r²SCAN+rVV10 gives a gain peak (mostly the O-H stretch of OH bonded to Hf and Zn) in the infrared difference spectrum (after less before, reacting groups only, field normal to the surface, 20 cm-1 line width) of the step Hf-O-H* + ZnEt2 → Hf-O-ZnEt* + C2H6 (earlier: HfCl4 binds at O-H and loses Cl as HCl, then H2O replaces the grafted group's Cl with OH, releasing HCl (three times)) on (101) surface of α-cristobalite SiO2 with 4.9 Q³ silanols/nm² (1.6 nm² cell) (remark: such values missed their lab check in r2SCAN+rVV10; the product may have lower forms) a harmonic wavenumber of 3857 cm-1.